[r2SCAN on r2SCAN+rVV10 geometries] bare amorphous Al2O3, Cl atom (bonded to Si) of intact adsorbed SiH2Cl2, coverage 0.90 per nm² (remark: one small patch, and a learned potential made the glass; at best metastable, as a reacted form is lower): ground-state Bader charge of Cl = -0.74 e, q_Bader(Cl) with the core hole (hole charge included) = 0.05 e, core-hole-induced increase in the adsorbate's Bader electron count (overestimates CT) = 0.09
[RPBE + harmonic transition-state theory on rescaled r2SCAN geometries and vibrations] RuSi (space group No. 221), I diffusing interstitially, I replacing Si at rest, the Si atom kicked out, gas reference I2 at 1 bar, dilute, no compounds formed (remark: not checked against measurements; the small cell strains the interstitial, raising its energy; the small cell strains the saddle, raising its energy; one saddle of the network is mostly a move of host atoms, with an assumed prefactor): log₁₀ of the permeability Φ (atoms m⁻¹ s⁻¹) at 100 °C = -162.6, log₁₀ of the permeability Φ (atoms m⁻¹ s⁻¹) at 400 °C = -82.4, log₁₀ of the permeability Φ (atoms m⁻¹ s⁻¹) at 800 °C = -45.2
[PBEsol ΔSCF on r2SCAN+rVV10 geometries] clean In₂O₃(111) (bixbyite, space group Ia-3), surface In atom (bonded to 5 O, and to N of the adsorbate; 0.9 Å below the adsorbate-free surface's top heavy atom; one of 2 alike) beside intact adsorbed Hf(NEtMe)4, coverage = 0.56/nm2 (remark: its lab check passed, but had no case like this): ΔBE(In 3d5/2) vs. the substrate peak = 0.06 eV
[HSE06 on r2SCAN geometries] amorphous In-Ga-Zn oxide (In:Ga:Zn = 2:3:1), O atom (bonded to 1 In, 1 Ga and 1 Zn; 3.76 Å from the defect) at an O vacancy holding one H (charge +1; as H on metal; the missing O was bonded to 1 In, 2 Ga and 1 Zn; nearest metals Ga at 2.0 Å, Zn at 2.1 Å, In at 2.3 Å, Ga at 2.4 Å and Ga at 3.4 Å) (remark: such values missed their lab check; a learned potential made the glass; includes a lasting rearrangement of the glass): nuclear quadrupole coupling constant C_Q of ¹⁷O = 4.93 MHz
[r2SCAN+rVV10] rutile TiO₂ with 1 substitutional Zn_Ti and 1 interstitial Zn in 16 formula units, most stable ordering identified (Cm), optimized at zero stress (remark: not checked against measurements; the rutile cell can't hold a distortion that may lower it): O-projected weight of the valence band edge = 0.85, Zn-projected weight of the valence band edge = 0.11, proportion of the conduction band edge derived from titanium states = 0.94, proportion of the conduction band edge derived from oxygen states = 0.05
[r²SCAN] amorphous InGaZnO_x (In/Ga/Zn molar ratio 3/2/1), O atom (bonded to 2 In and 2 Ga; 3.90 Å from the defect) at an O vacancy (charge 0; the missing O was bonded to 3 In; nearest metals In at 1.9 Å, In at 1.9 Å, In at 2.5 Å, In at 3.0 Å and Ga at 3.4 Å) (remark: not checked against measurements; a learned potential made the glass; with the core hole its sign may differ): O 1s binding energy shift in the initial-state approximation, relative to the O mean in the pristine film = 0.28 eV, defect-induced initial-state shift in the O 1s binding energy of the same atom = -0.01 eV
[PBEsol ΔSCF on r2SCAN+rVV10 geometries] bare Cu(111) surface, C atom (in C4CoO4; bonded to O and Co; one of 2 alike) of reacted Co2(CO)8 (split into 2 × C4CoO4 (on Cu)), coverage = 1.14/nm2 (remark: its lab check passed, but had no case like this; other products may be lower): E_B(C 1s) (E_F = 0, calibrated to one experimental line) = 286.69 eV
[GGA-PBEsol] (001) face of silicon (2×1 structure, rest of the surface covered with H), band of the symmetric Ge-H stretch of GeH3 bonded to Ge (one mode per cell) at the reacting site after the step Ge2H6(g) → Ge2H5* + H* (at the two atoms of one dimer (bare Si and bare Si)), cell area 2.4 nm² (remark: not checked against measurements; the product may have lower forms; rough, from few k-points): in-plane IR intensity per cell (x + y) = 25 km/mol
[r2SCAN on HSE06 geometries] hexagonal GaN, In(Ga)–V(Ga) center, charge -2, spin 1/2, about Cs symmetry, nucleus: N with 2 Ga at 1.90 Å and 1 In at 2.07 Å, with the most spin (remark: in a test radical the isotropic part was over 25% off the all-electron value): isotropic part of the nitrogen-14 hyperfine tensor = 61.5 MHz, ¹⁴N anisotropic hyperfine constant b (A∥ = a + 2b) = 35.6 MHz
[optB88-vdW//rev-vdW-DF2] surface reaction CH₃CH₂OH_ads → CH₂CH₂OH_ads + H_ads on Mo(110) with 4.5 × 10¹⁴ cm⁻² of preadsorbed N(CH₃)₂, surface cell area 1.12 nm² (remark: the same calculation in rev-vdW-DF2 missed its lab check on clean surfaces' barriers; the layer rearranges into a higher form than its reference, and a lower one may exist): barrier height from the adsorbed reactant to the transition state = 1.03 eV, activation barrier for the back reaction starting from separately adsorbed products = 1.04 eV, E_a,app (from the gas-phase reactant) = 0.56 eV
[rev-vdW-DF2] adsorbed C₂H₅ on Ir(111) bearing 1.9 preadsorbed 1,1,1,5,5,5-hexafluoroacetylacetonate (hfac) groups per nm², 1.61 nm² cell, hfac: hexafluoroacetylacetonate: nearest surface Ir distance from adsorbate C = 2.13 angstrom, length of the longest C-H bond within the adsorbed species = 1.11 angstrom, intra-adsorbate C–C bond length = 1.51 angstrom
[r2SCAN+rVV10//rev-vdW-DF2] Ru(CO)5 adsorbed on Ru(0001) (remark: the same calculation in rev-vdW-DF2 missed its lab check on binding energies; a ligand is bound by another atom than usual; some starts fell apart, so it may be short-lived): harmonic Gibbs free energy of adsorption at 10 Pa and 200 °C = -3.82 eV, harmonic Gibbs free energy of adsorption at 10 Pa and 300 °C = -3.50 eV, harmonic Gibbs free energy of adsorption at 10 Pa and 400 °C = -3.19 eV
[GGA-PBEsol] Ge at the coincidence interface of Mo(110) with bcc Ta(110), one solute atom per 0.63 nm², matched at 9:8 surface cells, rotated by 19.5°, Ta strained by 1.1% and 1.1% (remark: the same calculation in r2SCAN missed its lab check; an idealized interface, with no sites tried inside the Ta; an atom of the conductor has entered the other material): ΔW_sep per solute atom (Rice-Wang), solute on the Mo fracture surface, negative for embrittlement = -1.53 eV
[HSE06 on r2SCAN geometries] amorphous InGaZnO_x (In/Ga/Zn molar ratio 3/1/1), O atom (bonded to 3 In; to 4 In without the defect; 3.25 Å from the defect) at an O vacancy holding two H (charge +2; as one H on metal and a hydroxyl; the missing O was bonded to 4 In; nearest metals In at 2.1 Å, In at 2.5 Å, In at 2.6 Å, In at 3.1 Å and In at 3.7 Å) (remark: such values missed their lab check; a learned potential made the glass): nuclear quadrupole coupling constant C_Q of ¹⁷O = -4.00 MHz
[HSE] wurtzite AlN (space group P63mc), Hf on Al's site next to Ti on Al's site, charge -1, spin 3/2, about C1 symmetry, nucleus: Ti with 4 N at 2.07 to 2.18 Å, part of the defect and with the most spin (remark: transition-metal guests' couplings missed their lab check; the ground state is unsure; much of the isotropic part may be the PAW potential's error; the orbital term is left out, and may be large): principal titanium-47 hyperfine parameter closest to zero = -3.09 MHz, ⁴⁷Ti hyperfine matrix eigenvalue with the second-largest absolute value = 8.02 MHz, ⁴⁷Ti principal hyperfine coupling constant (largest in magnitude) = 8.39 MHz, core correction A_1c to the isotropic ⁴⁷Ti HFCC = 27.8 MHz
[DD-PBE0 on HSE06 geometries] zircon-type HfSiO₄, F(O)–La(Hf) center, charge -1, spin 1/2, about Cs symmetry, nucleus: La with 7 O at 2.31 to 2.46 Å and 1 F at 2.42 Å, part of the defect, 4.18 Å from the atom with the most spin (remark: this charge is never the stable one; the isotropic part lacks core polarization): isotropic HFCC for lanthanum-139 = 0.18 MHz, lanthanum-139 axial hyperfine parameter b (with A∥ = a + 2b) = 0.05 MHz
[PBEsol on r2SCAN geometries] Ni3Si (space group Pm-3m), Nb on Si's site (remark: not checked against measurements): dissolution energy of Nb with elemental bulk Nb and Si as reference states = 1.20 eV
[HSE] 4H-SiC (space group No. 186), C(Si)–Sc(Si) center, 4H polytype, charge 0, spin 1/2, on the hexagonal site of Si and the quasi-cubic site of Si, about Cs symmetry, nucleus: C with 3 C at 1.41 to 1.55 Å, part of the defect, 2.74 Å from the atom with the most spin: carbon-13 contact hyperfine coupling = 8.36 MHz, dipolar ¹³C hyperfine coupling constant T (A∥ = a_iso + 2T) = -2.08 MHz, spin density integrated over the atom's Voronoi cell = -0.012 electrons, local p-channel spin population (PAW-sphere projection) = -0.016 electrons
[binary-encounter-Bethe (BEB) theory on G0W0 levels//ωB97X-D3(BJ)] gaseous ClNO2, name: nitryl chloride (remark: not checked against measurements): total electron impact ionisation cross-section at 200 eV = 6.33 Å², total electron impact ionisation cross-section at 500 eV = 3.91 Å², total electron impact ionisation cross-section at 1000 eV = 2.42 Å²
[HSE06 ΔSCF] amorphous Al2O3 on bixbyite In2O3(001), O atom (bonded to 2 Al at 1.85 to 2.01 Å and 2 In at 2.24 to 2.37 Å; 1.9 Å from the defect's centre; 0.4 Å into the amorphous Al2O3 from the interface) at an O vacancy (charge +2; 0.1 Å into the amorphous Al2O3 from the interface) in a stack (remark: atoms' shifts narrowly missed their lab check; one small model of the interface; includes a wider rearrangement of the stack; includes this model's interface dipole): core-level O 1s binding-energy shift (relative to the mean line inside the bixbyite In2O3 without the defect) = 1.92 eV
[BEEF-vdW on rescaled rev-vdW-DF2 geometries] B absorbed interstitially below the TiN(100) surface, 1.4 B nm⁻², minimum-energy subsurface site no deeper than 2.15 Å (remark: the same calculation in rev-vdW-DF2 missed its lab check on pure metals): solution energy of boron with respect to gaseous BH₃ less 3/2 H₂ (exothermic negative) = 2.88 eV, relative energy (on-surface boron taken as zero) = 2.02 eV
[HSE] an As vacancy near the interface of HfO2 on Ga-terminated GaAs(001), 1.8 Å into the GaAs from interface 1, the upper cation-terminated (001) face of GaAs against HfO2, at a site bonded to 4 Ga (remark: one site in one model): total spin magnetisation in charge state +1 = 0.00 Bohr magnetons, shortest Ga–Ga internuclear distance across the vacancy with defect charge q = +1 = 2.76 angstrom
[r2SCAN-D4/SMD//B3LYP-D4] aqueous oxidation of the Si-Si bond of SiH(OSiH3)2-SiH3 (a cluster model of silicon's native oxide) by H2O2 with F⁻, +3 explicit H2O, [preassociated etchant] = 1 M, stepwise oxidation (remark: this method missed its lab check): Gibbs energy of activation at 25 °C taken as the largest increase from the reactants or any preceding minimum = 40.3 kJ mol⁻¹, log10 of the per-bond transition state theory rate in s⁻¹ at 25 °C with 1 M preformed etchant complex = 5.7
[r2SCAN with a full core hole] amorphous InGaZnO_x (In/Ga/Zn molar ratio 1/2/1), O atom (neighbours Ga at 1.81 Å (which has 4 O), In at 2.07 Å (4 O), In at 2.42 Å (6 O); 2.03 Å from the defect) at an O vacancy (charge +2; the missing O was bonded to 1 In and 2 Ga; nearest metals Ga at 2.0 Å, In at 2.4 Å, Ga at 3.0 Å, Ga at 3.1 Å and Ga at 3.2 Å) (remark: such values missed their lab check; a learned potential made the glass): change in oxygen K-edge X-ray absorption onset energy from that of the same atom without the defect = -0.16 eV, defect-induced shift of the same atom's O K-edge absorption centroid = -0.15 eV